Formula  Space group  Functional  Electron-phonon coupling constant λ  Electrons' mean free path at 300 K [nm]
TiAl  Pmma  DFT-PBEsol  0.368  4.228
Ta4CN3  P2/m  DFT-r2SCAN  0.413  6.312